First-principles data

| Crystal | Case | Functional | Remark | Result |
|---|---|---|---|---|
| interstitial hydrogen in amorphous indium gallium oxide (In:Ga = 2:1) | realization no. 7 of the 180-atom cell, electron chemical potential at the CBM, atomic reference ½H2 | HISS | a learned potential made the glass; not checked against measurements | ΔEf of OH adjacent to two trapped electrons at its lowest-energy site (q = -1) 0.20 eV |
| interstitial H in amorphous In-Hf oxide (In:Hf = 5:1) | 155-atom sample no. 1, Fermi level at the conduction band minimum, against ½H2 | r2SCAN | a learned potential made the glass; not checked against measurements | E_form (q = +1, most stable site) -1.25 eV; minimum E_form over sites (q = -1, non-hydride structures omitted at q = -1) 1.15 eV; ΔEf of OH adjacent to two trapped electrons at its lowest-energy site (q = -1) 0.40 eV |